crystalline MoWN2 on amorphous HfSiO4 with 7 O/nm² between them by r2SCAN (remark: a learned potential made the glass) => work function of the parted electrode 5.073 eV
Co on GaSb(001) by r2SCAN with HSE06 band edges (remark: this method failed a lab check: a barrier's change between two contacts on one III–V crystal; this method failed a lab check: a barrier's change between two nitrides or other such compounds on Si or Ge) => electron barrier 0.33 eV, hole barrier 0.21 eV
AlInAs₂(100) [P-4m2] [zincblende (110)] with an AlInP₂(112) [P-4m2] [zincblende (110)] overlayer, coincidence cell 4 by HSE06 (remark: not checked against measurements) => valence offset (film less substrate) -0.58 eV, conduction offset (film less substrate) 0.19 eV
SiTe₂(01-11) [P-3m1] contact on GeTe(100) [Fm-3m] by r2SCAN+rVV10 with HSE06 band edges (remark: this method failed a lab check: a barrier's change between two metals on one substrate) => electron barrier 0.62 eV, hole barrier -0.33 eV
Pm-3m Pd3Sn(110) on Fd-3m ZnAl2O4(110) by r2SCAN+rVV10 with HSE06 band edges (remark: this method failed a lab check: a barrier's change between two metals on one substrate) => electron barrier 2.53 eV, hole barrier 3.51 eV
TiSb₂(101) [I4/mcm] contact on SrAgP(10-10) [P6₃/mmc] by r2SCAN+rVV10 with HSE06 band edges (remark: this method failed a lab check: a barrier's change between two metals on one substrate) => electron barrier 1.02 eV, hole barrier -0.08 eV
Im-3m Na(110) on Pnma YAlO3(100) by r2SCAN+rVV10 with HSE06 band edges (remark: this method failed a lab check: a barrier's change between two metals on one substrate) => electron barrier 2.23 eV, hole barrier 5.13 eV
amorphous Pr0.7Ba0.3O0.82N0.35 on GaN by r2SCAN with hybrid band edges (remark: a learned potential made the glass; 4f levels left out) => hole barrier -0.818 eV
Ta(110) on HfO2(−111) (baddeleyite structure) by r2SCAN+rVV10 => spacing 1.50 Å
Mo(110)–ε-TaN-type TaN(11−20) interface by r2SCAN+rVV10 => work of separation 3.65 J/m², work of adhesion (at most twice the metal's surface energy) 3.65 J/m², contact angle 85 degrees, spacing 1.84 Å
Ta₂O₅(100) [C2/c] with an YScO₃(110) [Pnma] overlayer by r2SCAN+rVV10 with HSE06 band edges => valence offset (film less substrate) 0.07 eV, conduction offset (film less substrate) 1.68 eV
W₂B(101) [I4/mcm] contact on CdTe(110) [F-43m] by r2SCAN+rVV10 with HSE06 band edges (remark: this method failed a lab check: a barrier's change between two metals on one substrate) => electron barrier 0.00 eV, hole barrier 1.30 eV
La₂O₃(110) [Ia-3] deposited on AlInP₂(112) [P-4m2] [zincblende (110)] by r2SCAN+rVV10 => work of separation 1.65 J/m², shortest distance across 1.77 Å, interface dipole -3.03 eV
Cu(111)–Sn-terminated CaSnO₃(010) interface by r2SCAN+rVV10 with HSE06 band edges => electron barrier 1.35 eV
Si(110) [Fd-3m] with a MgF₂(110) [P4₂/mnm] overlayer by r2SCAN+rVV10 with HSE06 band edges => valence offset (film less substrate) -6.03 eV, conduction offset (film less substrate) 2.49 eV
4H-SiC(0001) with an Ag₃Sb overlayer by r2SCAN => interface energy 1.84 J/m²
W(110) [Pm-3n] deposited on BeSe(110) [F-43m] by r2SCAN+rVV10 => shortest distance across 2.41 Å, interface dipole -0.51 eV
Pt₂Si(101) [I4/mmm] deposited on Sr₄P₂O(001) [I4/mmm] by r2SCAN+rVV10 (remark: this method failed a lab check: work of separation) => work of separation 1.57 J/m²
Cu(001)–ZnO(11−20) interface by r2SCAN+rVV10 => spacing 1.91 Å
I-42d CuInSe2(101) on P2/c InTaO4(010) by r2SCAN+rVV10 with HSE06 band edges => valence offset (film less substrate) 3.25 eV, conduction offset (film less substrate) -1.36 eV
crystalline Mo3ZrN4 on amorphous Al2O3 with 4.5 O/nm² between them by r2SCAN (remark: a learned potential made the glass; this method failed its lab check) => effective work function 5.490 eV
crystalline W/Al₂O₃ gate stack, interfacial oxygen 2 nm⁻² by r2SCAN with HSE06 band edges (remark: a learned potential made the glass; doubtful) => hole barrier 3.964 eV
YSe(100) [Fm-3m] deposited on CoSi(100) [P2₁3] by r2SCAN+rVV10 => work of separation 1.98 J/m², shortest distance across 2.51 Å, contact potential -1.45 eV
AlInP₂(100) [P-4m2] [zincblende (110)] deposited on Li₃TaO₄(001) [C2/c] by r2SCAN+rVV10 => work of separation 0.98 J/m², shortest distance across 1.82 Å, interface dipole 1.69 eV
TmAu(110) [Pm-3m] deposited on GaGeTe(0001) [R-3m] by r2SCAN+rVV10 (remark: this method failed a lab check: work of separation) => work of separation 0.84 J/m²
WSi₂(001) [I4/mmm] deposited on Ni₃P(110) [I-4] by r2SCAN+rVV10 => work of separation 3.20 J/m², shortest distance across 2.18 Å, contact potential -0.26 eV
La on diamond(001) by r2SCAN => interface energy 2.03 J/m²
largely disordered Zr₃Ca/ZrO₂ gate stack by r2SCAN with HSE06 band edges (remark: a learned potential made the glass; doubtful) => hole barrier 4.325 eV
P41212 TeO2(110) on Im-3m Fe(110) by r2SCAN+rVV10 (remark: an idealized interface; this method failed its lab check) => inverse interface capacitance with frozen ions -0.2 m²/F, added equivalent oxide thickness with frozen ions -0.1 Å
crystalline Ti₃MoN₄/ZrO₂ gate stack, interfacial oxygen 2 nm⁻² by r2SCAN with HSE06 band edges (remark: a learned potential made the glass; doubtful) => hole barrier 3.76 eV
PdCoO₂(0001) [R-3m] deposited on SiS₂(100) [Ibam] by r2SCAN+rVV10 => shortest distance across 2.19 Å, interface dipole -0.50 eV
GeO₂/InP heterojunction by r2SCAN (remark: a learned potential made the glass; this method failed its lab check) => insulator density 3.559 g/cm³, insulator's optical permittivity 2.553